{"compound": "MoIr3", "space_group": "#194", "system": "cobalt at the iridium position (Co(Ir)), site fraction 1/18", "method": "DFT-HSE06", "remark": "doubtful: it includes the strain energy of another functional's geometry", "energy of substitution [eV]": 1.44}
{"compound": "CdAs2", "space_group": "I4122", "system": "Mn substituting for As, 1 in 16", "method": "mBEEF", "remark": "doubtful: it includes the strain energy of another functional's geometry", "energy of substitution [eV]": 1.88}
{"compound": "Pt3In", "space_group": "C2/m", "system": "Ge substituting for In, 1 in 8", "method": "PET-MAD-S 1.6 (machine-learned potential)", "energy of substitution [eV]": 0.91}
{"compound": "ScTi3", "space_group": "#194", "system": "hafnium at the scandium position (Hf(Sc)), site fraction 1/6", "method": "r²SCAN+SOC", "energy of substitution [eV]": -0.26}
{"compound": "Mg2Y", "space_group": "#141", "system": "lutetium at the yttrium position (Lu(Y)), site fraction 1/8", "method": "DFT-PBEsol", "energy of substitution [eV]": 0.15}
{"compound": "MoIr7", "space_group": "#225", "system": "palladium at the iridium position (Pd(Ir)) (next to 12 Ir), site fraction 1/28", "method": "DFT-PBEsol", "energy of substitution [eV]": 0.29}
{"compound": "TiTa2Sb", "space_group": "#131", "system": "hafnium at the titanium position (Hf(Ti)), site fraction 1/8", "method": "DFT-PBEsol", "energy of substitution [eV]": 0.16}
{"compound": "A15 V3Au", "system": "magnesium at the gold position (Mg(Au)), site fraction 1/8", "method": "MACE-MPA-0 (machine-learned potential)", "energy of substitution [eV]": 1.44}
{"compound": "B20 PdAl", "system": "iridium at the aluminum position (Ir(Al)), site fraction 1/16", "method": "DFT-PBEsol", "energy of substitution [eV]": 2.84}
{"compound": "Zr5MnSb3", "space_group": "P63/mcm", "system": "Ti substituting for Zr (8-fold site), 1 in 20", "method": "MACE-MPA-0 (machine-learned potential)", "energy of substitution [eV]": 0.30}
{"compound": "RbKHgTe", "space_group": "#216", "system": "lithium at the potassium position (Li(K)), site fraction 1/8", "method": "DFT-HSE06", "remark": "doubtful: it includes the strain energy of another functional's geometry", "energy of substitution [eV]": 0.60}
{"compound": "Ru2PtNiAl4", "space_group": "P4mm", "system": "Pd substituting for Ru (14-fold site), 1 in 8", "method": "DFT-r2SCAN", "remark": "doubtful", "energy of substitution [eV]": -0.56}
{"compound": "Ag3CuF8", "space_group": "#166", "system": "cadmium at the copper position (Cd(Cu)), site fraction 1/4", "method": "r²SCAN+rVV10", "energy of substitution [eV]": -1.14}
{"compound": "PbB2Se4", "space_group": "#97", "system": "antimony at the selenium position (Sb(Se)), site fraction 1/16", "method": "DFT (LDA)", "remark": "doubtful: it includes the strain energy of another functional's geometry", "energy of substitution [eV]": 2.13}
{"compound": "WSi4C5", "space_group": "#160", "system": "niobium at the tungsten position (Nb(W)), site fraction 1/4", "method": "DFT-HSE06", "remark": "doubtful: it includes the strain energy of another functional's geometry", "energy of substitution [eV]": -1.26}
{"compound": "ordered In0.2Ga0.2Al0.6N", "space_group": "#8", "system": "carbon at the nitrogen position (C(N)) (next to 2 Al, 1 Ga and 1 In), site fraction 1/15", "method": "DFT (LDA)", "remark": "doubtful: it includes the strain energy of another functional's geometry", "energy of substitution [eV]": 4.79}
{"compound": "TiMoC2", "space_group": "#166", "system": "lead at the molybdenum position (Pb(Mo)), site fraction 1/7", "method": "rMS-RPBEl", "remark": "doubtful: it includes the strain energy of another functional's geometry", "energy of substitution [eV]": 6.83}
{"compound": "HfMoCN", "space_group": "#157", "system": "tungsten at the molybdenum position (W(Mo)) (3-fold site), site fraction 1/9", "method": "DFT-HSE06", "energy of substitution [eV]": 0.09}
{"compound": "Ti3VO8", "space_group": "#10", "system": "sulfur at the oxygen position (S(O)) (site 4 of 4), site fraction 1/32", "method": "DFT-HSE06", "energy of substitution [eV]": 4.29}
{"compound": "ordered In0.75Ga0.25P0.75As0.25", "space_group": "#38", "system": "titanium at the gallium position (Ti(Ga)), site fraction 1/4", "method": "DFT-HSE06", "remark": "doubtful: it includes the strain energy of another functional's geometry", "energy of substitution [eV]": -0.06}
{"compound": "cubic double perovskite Sr2GaTaO6", "system": "sulfur at the oxygen position (S(O)), site fraction 1/18", "method": "WC", "remark": "doubtful: it includes the strain energy of another functional's geometry", "energy of substitution [eV]": 4.48}
{"compound": "Mg2Ni3As", "space_group": "#194", "system": "silver at the magnesium position (Ag(Mg)), site fraction 1/12", "method": "rev-vdW-DF2", "remark": "doubtful: it includes the strain energy of another functional's geometry", "energy of substitution [eV]": 0.68}
{"compound": "L12 FePd3", "space_group": "Pm-3m", "system": "In substituting for Pd, 1 in 24", "method": "TM", "remark": "doubtful: it includes the strain energy of another functional's geometry", "energy of substitution [eV]": -0.68}
{"compound": "MoSi2-type Cr2Al", "system": "niobium at the aluminum position (Nb(Al)), site fraction 1/9", "method": "BLYP", "remark": "doubtful: it includes the strain energy of another functional's geometry", "energy of substitution [eV]": 0.60}
{"compound": "Hf8C3N4", "space_group": "#12", "system": "zirconium at the hafnium position (Zr(Hf)) (next to 1 C and 4 N), site fraction 1/16", "method": "DFT-PBEsol", "energy of substitution [eV]": -0.08}
{"compound": "Mg2ScZn", "space_group": "P4mm", "system": "Cd substituting for Zn, 1 in 8", "method": "DFT (LDA)", "remark": "doubtful: it includes the strain energy of another functional's geometry", "energy of substitution [eV]": 0.07}
{"compound": "La4Ag3Zn", "space_group": "#123", "system": "indium at the zinc position (In(Zn)), site fraction 1/4", "method": "PET-OMAD-S (machine-learned potential)", "energy of substitution [eV]": -0.42}
{"compound": "K2PdF4", "space_group": "#123", "system": "oxygen at the fluorine position (O(F)), site fraction 1/16", "method": "r²SCAN+D3(BJ)", "energy of substitution [eV]": 2.83}
{"compound": "ordered AlP0.5As0.5", "space_group": "#1", "system": "sulfur at the arsenic position (S(As)) (site 4 of 4), site fraction 1/8", "method": "MS-B86bl", "remark": "doubtful: it includes the strain energy of another functional's geometry", "energy of substitution [eV]": 0.58}
{"compound": "RhCo5Ni4", "space_group": "#1", "system": "copper at the nickel position (Cu(Ni)) (site 2 of 4), site fraction 1/12", "method": "DFT-PBEsol", "energy of substitution [eV]": 0.31}
{"compound": "ordered InP0.25As0.25Sb0.5", "space_group": "#156", "system": "selenium at the arsenic position (Se(As)), site fraction 1/4", "method": "DFT-HSE06", "remark": "doubtful: it includes the strain energy of another functional's geometry", "energy of substitution [eV]": -0.06}
{"compound": "GeBi4Te7", "space_group": "#164", "system": "sulfur at the tellurium position (S(Te)) (site 2 of 4), site fraction 1/21", "method": "rVV10", "energy of substitution [eV]": -0.21}